DFT results

Q: What does r²SCAN+SOC give for CsYCdF6 (No. 74)?
A: The magnitude of the valence-band spin splitting is 0.00 meV, the k-linear spin-splitting coefficient of the valence band is 0.00 eV Å, the energy separation of the spin-split conduction bands is 0.00 meV and the linear spin-splitting coefficient of the conduction band is 0.00 eV Å.

Task: estimate the r²SCAN+SOC result for C24H20Cl2O2 (P-1).
Answer: magnitude of the valence-band spin splitting 0.00 meV, k-linear spin-splitting coefficient of the valence band 0.00 eV Å, energy separation of the spin-split conduction bands 0.00 meV and linear spin-splitting coefficient of the conduction band 0.00 eV Å

Q: What does r²SCAN+SOC give for C14H4N4O2S2 (No. 14)?
A: The magnitude of the valence-band spin splitting is 0.00 meV, the k-linear spin-splitting coefficient of the valence band is 0.00 eV Å, the energy separation of the spin-split conduction bands is 0.00 meV and the linear spin-splitting coefficient of the conduction band is 0.00 eV Å.

Task: estimate the r²SCAN+SOC result for Sr9Cu2Zn4O14 (C2/m).
Answer: magnitude of the valence-band spin splitting 0.00 meV, k-linear spin-splitting coefficient of the valence band 0.00 eV Å, energy separation of the spin-split conduction bands 0.00 meV and linear spin-splitting coefficient of the conduction band 0.00 eV Å